First-principles data

## AlZn2MgBa(101) surface (I-4m2), terminated by a half-occupied layer of Ba over Mg
r2SCAN meta-GGA results
work function φ: 2.39 eV

## Mg3PdAu2Ga3 (P-62m), (11-21) surface, ending in 2 Au over 2 Mg
r2SCAN meta-GGA results
work function φ: 4.01 eV